[DFT (r2SCAN)] BeB2O4 (R-3): formation energy = -2.69 eV per atom
[DFT (r2SCAN)] Zr3InC2Sb (R3m): formation energy = -0.77 eV per atom
[DFT (r2SCAN)] La12Sn3TcO24 (R-3): formation energy = -3.08 eV per atom
[r2SCAN+rVV10] CuAsTe (Pnma): formation energy = -0.05 eV per atom
[DFT (r2SCAN)] CePrF6 (P321): formation energy = -4.43 eV per atom
[DFT (r2SCAN)] YAu3 (Cmcm): formation energy = -0.71 eV per atom
[DFT (r2SCAN)] CsAgTe (Pmma): formation energy = -0.76 eV per atom
[DFT (r2SCAN)] Sr6PbGeO2 (Cmcm): formation energy = -1.63 eV per atom
[DFT (r2SCAN)] Se2S (C2): formation energy = 0.04 eV per atom
[r2SCAN+rVV10] CaPb2MgTe2O12 (Cmm2): formation energy = -1.61 eV per atom
[DFT (r2SCAN)] Ni8Al15SiO32 (Cmm2): formation energy = -2.64 eV per atom
[DFT (r2SCAN)] Ba4Sb6O19 (I23): formation energy = -2.15 eV per atom
[DFT (r2SCAN)] Sr8NiFe6RhO24 (P4/mmm): formation energy = -2.17 eV per atom
[hybrid DFT (HSE06)] Cu3Mn2TaO6 (C2/m): formation energy = -1.71 eV per atom
[DFT (r2SCAN)] Ca3Mg4Si4 (Immm): formation energy = -0.43 eV per atom
[DFT (r2SCAN)] Cs6PtGa4S10 (P-1): formation energy = -1.22 eV per atom
[r2SCAN+U] Y11W12O45(BO3) (Cm): formation energy = -2.86 eV per atom
[r2SCAN+rVV10] HgSe (Pa-3): formation energy = -0.18 eV per atom [measured: HgSe (α, F-43m): formation enthalpy = -58 kJ/mol (298 K, average of high-temperature measurements, third law vapour pressure)]
[DFT (r2SCAN)] Ba5Zn2(BO3)4F2 (C2/c): formation energy = -2.92 eV per atom
[DFT (r2SCAN)] Ag3PSe4 (Pmn21): formation energy = -0.16 eV per atom
[DFT (r2SCAN)] Lu2AgZn (Fm-3m): formation energy = -0.34 eV per atom
[DFT (r2SCAN)] Zr3Re2OsSi2B (Amm2): formation energy = -0.79 eV per atom
[DFT (r2SCAN)] ErSc4SbAs4 (I4/m): formation energy = -1.49 eV per atom
[r2SCAN+rVV10] RbScTe2 (P63/mmc): formation energy = -1.47 eV per atom
[DFT (r2SCAN)] YMg2Ni (Cmcm): formation energy = -0.22 eV per atom
[DFT (r2SCAN)] ThVN3 (Pm-3m): formation energy = -1.39 eV per atom
[r2SCAN+rVV10] Zn2GeSiAs4 (I-42m): formation energy = -0.21 eV per atom
[DFT (r2SCAN)] SmNi3Ge3 (I4/mmm): formation energy = -0.54 eV per atom
[r2SCAN+rVV10] BaSb2Te4 (R-3m): formation energy = -0.60 eV per atom
[DFT (r2SCAN)] ordered NiGe0.4Si0.6 (P21/c): formation energy = -0.38 eV per atom
[DFT (r2SCAN)] SmCo2Ge2 (I4/mmm): formation energy = -0.56 eV per atom
[hybrid DFT (HSE06)] CaSnN2 (Pna21): formation energy = -0.42 eV per atom